Computed values

cubic boron nitride, N-site vacancy paired with C substituting for B, C3v-symmetric defect, net charge +1; HSE06 at r²SCAN's lattice; ⟨d(C–N)⟩ over 3 N neighbors of the defect C: 1.473 Å